{"compound": "rhombohedral aluminum oxide Al2O3", "space_group": "R-3", "method": "DFT (PBE)", "formation energy per atom [eV per atom]": -2.93, "measured": "Al2O3 (corundum, R-3c): formation enthalpy = -1675.7 kJ/mol (single crystal, 298.15 K, combustion calorimetry)"}
{"compound": "trigonal Al2NP", "space_group": "P3m1", "method": "HSEsol", "theoretical E_gap [eV]": 0.22}
{"compound": "orthorhombic lithium aluminum iodide LiAlI4", "space_group": "Pban", "method": "PBE+D3(BJ)", "theoretical E_gap [eV]": 2.88}
{"compound": "rhombohedral cobalt nickel silicide Co3NiSi4", "space_group": "R3", "system": "uniaxial strain ∥ [1-100]: -4.5%", "method": "GFN1-xTB (tight binding)", "strain energy [meV atom⁻¹]": 12.43, "uniaxial stress σ (positive in tension) [GPa]": -7.309}
{"compound": "orthorhombic ordered Si0.5Ge0.5", "space_group": "Pmma", "method": "DFT (PBE)", "average volume per atom [Å³ per atom]": 22.0}
{"compound": "Co2PdSi6", "space_group": "Immm", "method": "RPBE", "electronic DOS in a window of about ±0.2 eV centered on the Fermi energy [states/eV per atom]": 0.279}
{"compound": "monoclinic Pd2Ni6GeSi7", "space_group": "Pm", "system": "uniaxial strain ∥ [010]: -2.25%", "method": "DFT (PBEsol)", "electronic DOS in a window of about ±0.4 eV centered on the Fermi energy [states/eV per atom]": 0.294, "uniaxial stress σ (positive in tension) [GPa]": -1.014}
{"compound": "titanium tin tantalum telluride TiSnTaTe6", "system": "isolated sheet", "method": "SCAN", "remark": "doubtful", "work function [eV]": 5.12}
{"compound": "cubic cesium thallium fluoride CsTlF3", "space_group": "Fm-3m", "system": "(001) plane strained biaxially by -2%", "method": "DFT-LDA", "strain energy [meV atom⁻¹]": 6.703, "average in-plane stress (tensile positive) [GPa]": -2.371}
{"compound": "LiAu2", "space_group": "P-3m1", "method": "DFT (PBEsol)", "ρ_calc [g/cc]": 14.10, "average nearest-neighbor distance ⟨dNN⟩ [Å]": 2.685, "lattice parameter a [Å]": 2.823, "unit-cell edge length c [Å]": 6.839, "mean distance d_avg of the 12 nearest atoms from the Au site [Å]": 2.844}
{"compound": "Ba2TiTaO6", "space_group": "P4/mmm", "system": "+2% biaxial strain in the (100) plane", "method": "DFT (PBEsol)", "electronic DOS in a window of about ±0.2 eV centered on the Fermi energy [states/eV per atom]": 0.252}
{"compound": "monoclinic Ru-Ir-Co compound Ru3Ir2Co", "space_group": "C2/m", "system": "(100) plane strained biaxially by -0.5%", "method": "DFT-LDA", "electronic DOS in a window of about ±0.2 eV centered on the Fermi energy [states/eV per atom]": 1.028, "highest spin magnetic moment among all atomic sites [Bohr magnetons]": 0.003}